Simulation summary

Compound & Case & Method & Wiberg bond order between the central B and the leaving N & Intrinsic atomic orbital (IAO) charge on the B center [e] & IAO partial charge of the leaving nitrogen atom [e] & Wiberg bond order of the B–O bond being formed \\
\hline
the first transition state in the aqueous cleavage of the B-N bond of B(NH2)2-NHB(NH2)2 (a cluster model of boron nitride) by water (helped by H3PO4) & 3 further explicit waters, etchant at 1 mol/L, associative path; at this point: B-O forms and H transfer & ωB97M-V/SMD//B3LYP-D4 & 0.94 & 0.78 & -0.83 & 0.29 \\